Computed values

Crystal, Symmetry, System, Theory, Result
PdLaMg, No. 189, "(10-10) surface, 6.6 Å film", r2SCAN meta-GGA, "near-Fermi-level density of states (DOS, window half-width ≈ 0.2 eV) 0.845 states/eV per atom"
WNb2, No. 139, -, HSE06 hybrid DFT, "near-Fermi-level density of states (DOS, window half-width ≈ 0.2 eV) 0.838 states/eV per atom; mean magnitude of the group velocity on the Fermi surface 6.019 10⁵ m/s"
RhPdBi4, P4/mmm, "(101) surface, 15.4 Å film", DFT (PBEsol), "near-Fermi-level density of states (DOS, window half-width ≈ 0.2 eV) 0.588 states/eV per atom"
gold (Au), No. 166, "(0001) surface, 7.1 Å film", optPBE-vdW, "near-Fermi-level density of states (DOS, window half-width ≈ 0.2 eV) 0.323 states/eV per atom"
SnNi2Ce2, No. 71, -, r2SCAN meta-GGA, "near-Fermi-level density of states (DOS, window half-width ≈ 0.2 eV) 1.822 states/eV per atom; electron spin polarization in an energy window around EF 56.77 %; highest spin magnetic moment among all atomic sites 0.476 Bohr magnetons"
Cu4Pt2La3, No. 12, "(001) surface, 8.0 Å film", HSE06 hybrid DFT, "near-Fermi-level density of states (DOS, window half-width ≈ 0.2 eV) 0.432 states/eV per atom"
RhBa2, No. 164, "(11-20) surface, 6.6 Å film", DFT (PBEsol), "near-Fermi-level density of states (DOS, window half-width ≈ 0.2 eV) 0.850 states/eV per atom"
Ni2Ti3Si4, No. 12, "(001) surface, 13.6 Å film", AM05, "near-Fermi-level density of states (DOS, window half-width ≈ 0.2 eV) 0.608 states/eV per atom"